Computed values

[rev-vdW-DF2] out-diffusion of hydrogen at the (100) face of copper, H coverage 15.4 nm⁻² (9 per cell), least strongly bound atom, lowest-energy site at depth 2.15–4.3 Å → lowest-energy subsurface site at depth ≤ 2.15 Å, others stay on the surface (remark: not checked against measurements; metastable, as a structure with another adatom moved lies lower; the saddle leads to a state with another adatom moved): overall activation energy (no ZPE) = 0.23 eV, ΔE_ZPE (transition state minus initial state) = 0.05 eV, attempt frequency at 300 °C = 7e+12 s⁻¹
[r2SCAN+rVV10 with HSE06 band edges + a hydrogenic model with r2SCAN's band mass] rock-salt PbSe in Fm-3m, Li on Pb's site, in the growth that favours it most, with chemical potentials relative to the elements of -2.13 eV for Li and -1.33 eV for Pb (remark: not checked against measurements): defect formation energy ΔHD,q (q = 0, EF = EV) = 0.28 eV
[DFT (r2SCAN)] amorphous Ga-Zn-O with Ga:Zn = 1:2, Ga atom (bonded to 4 O; 3.39 Å from the defect) at interstitial H (charge -1; as H on metal; nearest metals Zn at 1.7 Å, Ga at 1.8 Å, Ga at 2.7 Å, Zn at 2.8 Å and Zn at 3.0 Å) (remark: not checked against measurements; a learned potential made the glass; usually not the lowest form at this charge; includes a lasting rearrangement of the glass; without the cell's charged background, about 0.2 eV higher per unit of positive charge; with the core hole its sign may differ): initial-state Ga 1s core-level shift (CLS) from the mean Ga binding energy in the defect-free film = -0.27 eV, initial-state Ga 1s core-level binding energy shift relative to the same atom in the defect-free structure = -0.08 eV
[DFT (r2SCAN)] cubic Y2O3 in Ia-3, Cu on Y's site, on the Y site with 6 O neighbours at a mean 2.28 Å, net spin 2 μB at charge +2 and 1 μB at charge +1 (remark: the same atoms are lower as another defect; the spin is unsure; one charge would lose its carrier to a band; such energies were too low in their lab check): vertical PL energy, conduction band electron captured by the defect at q = +2 = 4.11 eV